Computed values

Compound; Case; Method; Remark; log10 of the reactive sticking coefficient at 300 °C, neglecting site blocking by the layer
reaction Ni(iPr-dad)2* → Ni(CH3CH(CH3)NCHCHNC(CH3)CH3)(iPr-dad)* + H* on Ni/Si-terminated NiSi(111) precovered with 3.9 CH3 per nm²; 1.54 nm² cell, iPr-dad: 1,4-diisopropyl-1,4-diazabutadiene; harmonic transition-state theory on r2SCAN+rVV10//rev-vdW-DF2; "the same calculation in rev-vdW-DF2 missed its lab check on clean surfaces' barriers; any barrier to entering the layer is left out; may be too fast, as any rise to the separated fragments isn't counted"; -0.4
decomposition of surface-bound HCHO to surface-bound HCO and H on Ru(0001) with 5.9 coadsorbed CH₃ per nm²; supercell area of 1.02 nm²; harmonic transition-state theory on RPBE//rev-vdW-DF2; any barrier to entering the layer is left out; -2.8
the reaction AlH3(N(CH3)3)* → AlH2(N(CH3)3)* + H* on Al/Ni-terminated NiAl(110) precovered with 3.0 (EtCp) per nm²; 1.64 nm² cell; harmonic transition-state theory on RPBE//rev-vdW-DF2; "any barrier to entering the layer is left out; may be too fast, as any rise to the separated fragments isn't counted"; -5.3
reaction MoHCp(CO)3* → MoCp(CO)3* + H* on Mo(110) precovered with 1.7 (Cp) per nm²; supercell area of 1.75 nm²; harmonic transition-state theory on rev-vdW-DF2; "this method missed its lab check on clean surfaces' barriers; may be too fast, as any rise to the separated fragments isn't counted"; 0.0